DFT results

- the reaction Ti(NH3)CpCl* → Ti(NH2)CpCl* + H* on N/Ti-terminated TiN(100): rev-vdW-DF2 TS N···H distance (bond cleavage) 1.34 Å, absolute value of the transition-state imaginary frequency, frozen slab 1368 cm-1, q_ads(TS), net Bader charge 0.10 e, ZPE correction to E_a,fwd -0.13 eV
- an extra H atom in amorphous W36Si14N50, mean over cells, at the highest saddle of the easiest endless path: r2SCAN (remark: a learned potential made the glass) distance from H to the nearest host atom 1.52 Å, number of host atoms coordinating H 2
- AlI3 adsorbed on the Cp-precovered, Al/Sc-terminated Al3Sc(111) surface (3.0 Cp/nm²), in-plane cell area 2.03 nm²: rev-vdW-DF2 (remark: this method missed its lab check on clean surfaces; an adsorbed state may be short-lived; may include a further rebuilding of the surface) adsorption energy E_ads (negative = bound) -1.10 eV
- individual Ag atom on an uncovered TaC(100) substrate: rev-vdW-DF2 (remark: the same calculation in r2SCAN+rVV10 missed its lab check on barriers) ΔE_hop, easy direction 0.075 eV
- H interstitial defect in the vicinity of the orthorhombic Hf0.5Zr0.5O2(100)/a-Al2O3 interface, 6.4 Å into orthorhombic Hf0.5Zr0.5O2 from interface 1, bonded to 1 O in charge state +1 and to 1 Hf + 2 Zr in charge state -1: HISS (remark: one site in one model; shallow levels aren't counted) most stable charge state for E_F at the valence band maximum of orthorhombic Hf0.5Zr0.5O2 1 e, favored charge state at E_F = E_C of orthorhombic Hf0.5Zr0.5O2 -1 e
- pristine anatase TiO2(101), ordered monolayer of the alcohol C8H18O (R-OH → RO* + H*, R = octyl, H* on a surface anion): BEEF-vdW on rev-vdW-DF2 geometries (remark: not checked against measurements; a small difference, which magnifies errors; at one density or more, protons moved, so the layer isn't quite the equation's product) differential reaction energy per molecule from 2.58 to 3.45 molecules/nm² (negative = favorable) -1.2 eV, differential reaction energy per molecule from 3.45 to 5.17 molecules/nm² (negative = favorable) -0.9 eV
- rock-salt magnesia, S(O), charge +3, spin 1/2, about C1 symmetry, nucleus: Mg with 5 O at 1.91 to 2.17 Å and 1 S at 2.35 Å, 2.35 Å from the atom with the most spin: HSE06 (remark: this charge is never the stable one; the isotropic part lacks core polarization) magnesium-25 hyperfine interaction along the principal axis of weakest coupling 1.93 MHz, magnesium-25 hyperfine interaction along the principal axis of second-strongest coupling 3.34 MHz, principal value of A(²⁵Mg) with the greatest magnitude 3.49 MHz
- substitutional fluorine impurity (F_O) in amorphous In-Ga-Zn-O of composition In:Ga:Zn = 1:4:1, q = +1, F bonded as fluoride to Ga at 1.83 Å, Ga at 2.15 Å and In at 2.63 Å: r2SCAN (remark: a learned potential made the glass) harmonic frequency of the defect's highest localized mode with the host clamped 489 cm-1, net charge on that F (Bader partitioning) -0.79 e
- the reaction Rh(EtCp)(cod)(g) + 9/2 CH3OH(g) → Rh(s) + 15/2 C2H4(g) + 9/2 HCHO(g), cod: 1,5-cyclooctadiene: ωB97M(2) with measured sublimation enthalpies (remark: the same calculation in ωB97M-V missed its lab check) Δ_rH(298 K) 7.41 eV
- gaseous LaCl3(py), name: trichloro(pyridine)lanthanum: ωB97M-V//ωB97X-D3(BJ) C 2p contribution to the orbital occupied by the extra electron at the optimized anion geometry 71 %, N 2p contribution to the orbital occupied by the extra electron at the optimized anion geometry 22 %, r.m.s. radius of the attached electron's orbital in the geometry-optimised anion 2.1 Å
- zinc-blende gallium(III) arsenide (F-43m), nearest-neighbor As(Ga)–H(i) pair, charge 0, spin 1/2, about C3v symmetry, nucleus: As with 3 Ga at 2.43 Å, 4.06 Å from the atom with the most spin: HSE06 (remark: this charge is never the stable one; rough, as it's sensitive to the k-mesh) arsenic-75 quadrupolar coupling constant C_Q -36.8 MHz, quadrupolar asymmetry parameter η_Q 0.00
- the gas-phase silylation RuOF4 + SiHCl3 → RuO(SiCl3)F3 + HF: ωB97X-D3(BJ) interatomic distance R(H-F) of the newly created bond in the second product 0.93 Å, Mayer bond order between the newly bonded H and F atoms in the second product 0.97
- reaction Ru(CH3)Cp(CO)2* → Ru(CH3)Cp(CO)* + CO* on Ru(0001) precovered with 1.9 (Cp) per nm², in-plane cell area 1.59 nm²: rev-vdW-DF2 (remark: this method missed its lab check on clean surfaces' barriers) activation energy (E_a) relative to the adsorbed reactant state 0.30 eV, E_TS relative to the gas-phase reactant -2.56 eV
- Cd-site-doped CdTe (F-43m) with 9.0×10²⁰ Al atoms per cm³ (6.25% of that sublattice), periodically repeated neutral impurity, at the pure host's r2SCAN+rVV10 lattice constants, SOC not included: r2SCAN (remark: the same calculation in HSE06 missed its lab check) BM shift (undoped host, RBA, same electron density n) 1.275 eV, Drude effective mass of the dopant-free host with as many conduction electrons, modelled with rigid bands 0.368 m_0, unscreened plasma frequency ħω_p (rigid-band model of the undoped host, same electron density) 1.84 eV
- hydroxylated (101) face of α-cristobalite SiO2 with 4.9 OH nm⁻² present as single silanols, band of the Si-O stretch of OH bonded to Si (mixed with the bend of OH bonded to Si; motion of the slab's own bonds; the lower in wavenumber of 2 such; one mode per cell) at the reacting site after the step O-SiMe3* + AlMe3 → O-AlMe2* + SiMe4 (earlier: SiMe3(NMe2) binds at O-H and loses NMe2 as HNMe2), in-plane cell area of 1.6 nm²: PBEsol (remark: not checked against measurements; the product may have lower forms) infrared intensity I_⊥ (per cell, field perpendicular to the surface plane) 2.9 km/mol
- amorphous In-Ga-O with In:Ga = 1:1, metal atom (of those within 4 Å) whose 1s level changes most at an O vacancy (charge +2): HSE06 on r2SCAN geometries (remark: such values missed their lab check; a learned potential made the glass; some sites include a lasting rearrangement of the glass) gallium-71 quadrupolar coupling magnitude C_Q averaged across 11 sites where the atom is gallium 22.3 MHz, lowest gallium-71 quadrupolar coupling magnitude C_Q across 11 sites where the atom is gallium 8.0 MHz, ⁷¹Ga nuclear quadrupole coupling constant C_Q (largest absolute value, 11 sites with Ga in that position) 37.2 MHz, 1σ spread in the absolute ⁷¹Ga quadrupole coupling constant C_Q across 11 sites where the atom is Ga 9.8 MHz, average magnitude of ⁷¹Ga C_Q in GaO_4 environments (5 sites) 27.3 MHz, average magnitude of ⁷¹Ga C_Q in GaO_5 environments (6 sites) 18.2 MHz
- aqueous [Hf(C3H4O3)(H2O)6]²⁺, dodecahedral, singlet, ligand bound by 1 alcohol O and 1 carboxyl O; ligand, in any protonation state: L-lactate: B3LYP-D4/C-PCM with 12 explicit outer waters mean d(Hf–O_alcohol) 2.069 Å, ⟨r(Hf–O_carboxyl)⟩ 2.169 Å, d_avg(Hf–OH₂) 2.268 Å, count of donated hydrogen bonds to outer-sphere water 11, number of H-bonds accepted by the solute from the outer waters 2
- ferroelectric LN, Au(Li): DD-RSH-CAM nearest-neighbour Au–O distance, charge state +4 1.95 Å, displacement of Au from the lattice site in charge state +4 0.26 Å, nearest-neighbour Au–O distance, charge state +2 1.99 Å, displacement of Au from the lattice site in charge state +2 0.16 Å, nearest-neighbour Au–O distance, charge state 0 2.20 Å, displacement of Au from the lattice site in charge state 0 0.64 Å
- gaseous BMe(NiPr2), name: (diisopropylamido)(methyl)boron: ωB97M-V//ωB97X-D3(BJ) (remark: not checked against measurements; the ion is at best metastable) EA (adiabatic) -0.08 eV
- reaction Ir(hfac)(CO)2* → Ir(CF3C(O)CC(CF3)O)(CO)2* + H* on Ir(211) precovered with 7.7 NH per nm², 1.82 nm² cell, hfac: hexafluoroacetylacetonate: harmonic transition-state theory on optB88-vdW//rev-vdW-DF2 (remark: the same calculation in rev-vdW-DF2 missed its lab check on clean surfaces' barriers; an adsorbed state may be short-lived; it may split as it lands; the barrier may be far too high, as the path may not begin at the reactant's lowest pose; may be too fast, as any rise to the separated fragments isn't counted) log₁₀ of the forward rate constant k_f (s⁻¹) at 200 °C -3.4, log₁₀ of the forward rate constant k_f (s⁻¹) at 300 °C -0.7, log₁₀ of the forward rate constant k_f (s⁻¹) at 400 °C 1.2
- 4H-SiC (P63mc), Ga on Si's site next to interstitial H, 4H polytype, charge -1, spin 1/2, on the quasi-cubic site of Si, about Cs symmetry, nucleus: C with 3 Si at 1.85 to 1.87 Å, 1 Ga at 2.01 Å and 1 H at 2.07 Å, 2.07 Å from the atom with the most spin, mean of 2 alike: PBEsol on HSE06 geometries (remark: this charge is never the stable one) isotropic ¹³C hyperfine coupling constant 24.5 MHz, ¹³C anisotropic hyperfine parameter b (A∥ = a + 2b) 4.61 MHz, net unpaired spin inside the atomic Voronoi polyhedron 0.045 electrons
- rutile germanium oxide, nearest-neighbor Al(Ge)–Ga(Ge) pair, charge -1, spin 1/2, about Cs symmetry, nucleus: Ga with 6 O at 1.89 to 2.05 Å, part of the defect, 2.05 Å from the atom with the most spin: r2SCAN on HSE06 geometries nuclear quadrupole coupling constant (NQCC) of gallium-69 -12.7 MHz, net unpaired spin inside the atomic Voronoi polyhedron -0.006 electrons
- amorphous In-Ga-Zn oxide (In:Ga:Zn = 10:1:1), In atom (bonded to 6 O; to 5 O without the defect; 2.84 Å from the defect) at two interstitial H from a split H2 (charge 0; as one H on metal and a hydroxyl; the metals nearest to either H are In at 1.9 Å, In at 2.0 Å, In at 2.5 Å, In at 2.6 Å and In at 2.7 Å): LAK on r2SCAN geometries (remark: such values missed their lab check, which had only other elements; a learned potential made the glass) ¹¹⁵In nuclear quadrupole coupling constant (C_Q) 303 MHz
- pristine wurtzite ZnO(10-10), Mo atom (bonded to 6 F, and to O of the surface) of intact adsorbed MoF6, θ = 0.75 nm⁻²: r2SCAN on r2SCAN+rVV10 geometries (remark: at best metastable, as a reacted form is lower; a bond of the surface opens; less sure, as electrons probably drifted into a level that the hole pulls down) q_Bader(Mo) with the core hole (hole charge included) 2.72 e, Bader electron gain ΔN of the adsorbate in response to core ionization (overestimates the transferred charge) 0.85
- pristine Mo(110) slab, band of the rock of CH3 bonded to C (mixed with the symmetric N-C stretch of CH bonded to two C and N; the 5th highest in wavenumber of 8 such; one mode per cell) at the reacting site after the step SiH3(NiPr2) → SiH3* + NiPr2*, in-plane cell area of 1.1 nm²: PBEsol (remark: such values missed their lab check in r2SCAN+rVV10; the product may have lower forms) harmonic frequency ω 634 cm-1
- amorphous HfO2 with 6.7 OH per nm², band of the O-H stretch of hydrogen-bonded OH bonded to two Hf (the higher in wavenumber of 2 such; one mode per cell) at the reacting site after the step O-H* + MoO2Cl2 → O-MoO2Cl* + HCl, 1.2 nm² cell: PBEsol (remark: not checked against measurements; one small patch, and a learned potential made the glass; the product may have lower forms; rough, from few k-points) absolute IR intensity A per cell (E ∥ surface, both directions summed) 1200 km/mol
- bare θ-TaN(0001), ending in Ta, Mo atom (in ClMo; bonded to Cl, and to 3 Ta of the surface) of reacted MoO2Cl2 (split into ClMo (on Ta), 2 × O (on Ta) and Cl (on Ta)), θ = 1.12 nm⁻²: r2SCAN ΔSCF on r2SCAN+rVV10 geometries (remark: not checked against measurements; the surface is metastable, as it has a lower form; other products may be lower; less sure for a transition metal in a compound) vacuum-referenced Mo 3d5/2 binding-energy shift (work function of the adsorbate-free surface added) vs. gas-phase MoO2Cl2 (Mo bonded to 2 O and 2 Cl) -7.41 eV, Mo 3d5/2 initial-state CLS (vs. Mo bonded to 2 O and 2 Cl in gas-phase MoO2Cl2, adsorbate-free surface work function added) -3.43 eV, final-state (screening) part of the Mo 3d5/2 shift (relative to Mo bonded to 2 O and 2 Cl in gaseous MoO2Cl2, after adding the adsorbate-free surface's work function) -3.98 eV
- diamond (carbon), nearest-neighbor Mg(C)–H(i) pair, net spin moment: 2 μB for charge +1, 1 μB for charge 0: r2SCAN (remark: such energies were too low in their lab check) vertical excitation energy from the defect level to the CBM, initial charge state 0 3.74 eV, vertical emission energy for recombination of a valence band hole with the defect in charge state 0 0.62 eV
- hydroxylated α-Al2O3(0001), with 15.3 bridging OH per nm², reaction O-H* + InEt3 → O-InEt2* + C2H6 (first ligand exchange), in-plane supercell area of 1.37 nm²: RPBE//r2SCAN+rVV10 (remark: not checked against measurements) binding energy of the reactant to the surface (negative if bound) 0.31 eV, ΔE from infinitely separated reactants to infinitely separated products -0.67 eV, pre-desorption reaction energy E_rxn (vs. separated reactants) -0.39 eV, ΔE_des (gaseous product) -0.29 eV
- a-InGaZnO (In:Ga:Zn = 3:1:1), Zn atom (neighbours O at 1.94, 2.00, 2.15 and 2.17 Å; H at 1.68 Å; nearest metal In at 2.88 Å; 1.45 Å from the defect) at an O vacancy holding one H (charge +1; as H on metal; the missing O was bonded to 2 In and 2 Zn; nearest metals Zn at 1.5 Å, In at 2.2 Å, In at 2.3 Å, Zn at 2.3 Å and Zn at 3.4 Å): HSE06 on r2SCAN geometries (remark: such values missed their lab check; a learned potential made the glass) QCC C_Q for Zn-67 -13.1 MHz, η_Q 0.69
- surface reaction SiHOCH(CH3)2* → CH3CH(CH3)O* + SiH* on C54 TiSi2(131) (Si/Ti termination, a < b < c setting): RPBE//rev-vdW-DF2 activation energy (E_a) relative to the adsorbed reactant state 0.08 eV
- HCl adsorbed on Si-terminated tetragonal WSi2(112) precovered with 14.5 O per nm², 1.24 nm² cell: r2SCAN+rVV10//rev-vdW-DF2 (remark: the same calculation in rev-vdW-DF2 missed its lab check on clean surfaces; the surface itself rearranges; an adsorbed state may be short-lived; only a state on top of the layer, and a chemisorbed one may have been missed; the layer has a lower arrangement that the search missed; may include a further rebuilding of the surface) adsorption energy E_ads (negative = bound) -0.30 eV